{"formula": "SrB2PtO6", "sg": "No. 148", "case": "-3.6% (0001) biaxial strain", "xc": "r2SCAN", "remark": "doubtful: two programs disagree under PBEsol", "E_strain [meV atom⁻¹]": 22.16}
{"formula": "Bi2NaLiS4", "sg": "No. 10", "xc": "WC", "theoretical min. direct gap [eV]": 1.414}
{"formula": "NiPd2RuSi4", "sg": "No. 6", "case": "under uniaxial strain of -0.5% in the [010] direction", "xc": "PET-MAD-S 1.6 (machine-learned potential)", "average volume per atom [A^3/atom]": 14}
{"formula": "CdSrGeSe4", "sg": "No. 40", "xc": "PBEsol", "hole eff. mass (directional harmonic avg.) [m₀]": 0.634}
{"formula": "URh2Si2", "sg": "I4/mmm", "case": "+1.2% biaxial strain in the (110) plane", "xc": "PBEsol+SOC", "average DOS within approximately ±0.4 eV of the Fermi level [states/eV per atom]": 1.331, "maximum site-projected spin moment [Bohr magnetons]": 1.311, "largest orbital moment magnitude on any atom [Bohr magnetons]": 1.837, "expt.": "unstrained URh2Si2 (ThCr2Si2 type, I4/mmm): ordered moment = 1.95 μB (for U)"}
{"formula": "NiAuS2", "sg": "No. 13", "xc": "r2SCAN", "heat of formation [eV atom⁻¹]": -0.3}
{"formula": "GdYP2", "sg": "R-3m", "xc": "r2SCAN", "average DOS within approximately ±0.2 eV of the Fermi level [states/eV per atom]": 0.079, "spin polarization near EF [%]": 29.29, "maximum site-projected spin moment [Bohr magnetons]": 6.790}
{"formula": "GaAg", "sg": "No. 221", "xc": "r2SCAN", "heat of formation [eV atom⁻¹]": 0.1}